Computed values

With MS-B86bl, we obtain for GaY₃Se₂ (Immm, no. 71) a density of states N(E) averaged over approximately EF ± 0.2 eV of 0.213 states/eV per atom.
Calculations on ZrNbSb (I4/mmm) (+2% biaxial strain in the (100) plane) with DFT (PBEsol) yield a density of states N(E) averaged over approximately EF ± 0.2 eV of 0.614 states/eV per atom, a strain energy Es of 6.750 meV/atom and a mean in-plane normal stress in the tension-positive convention of 2.458 GPa.
With DFT (PBEsol), we obtain for Ta3Ga (Pm-3n) a density of states N(E) averaged over approximately EF ± 0.2 eV of 1.405 states/eV per atom.
With DFT (r2SCAN), we obtain for Li₂Pt₃ (P3̄m1, no. 164) (on the lattice of Pt3Ag2) a density of states N(E) averaged over approximately EF ± 0.2 eV of 0.316 states/eV per atom, a ħω_p (directional average) of 7.166 eV, an intraband plasma energy for polarisation parallel to the basal plane of 8.757 eV, a free-carrier plasma energy in the c direction of 0.832 eV, a ρ × λ (directional average) of 9.641 10⁻¹⁶ Ω m² and a ρ0λ within the basal plane of 6.474 10⁻¹⁶ Ω m².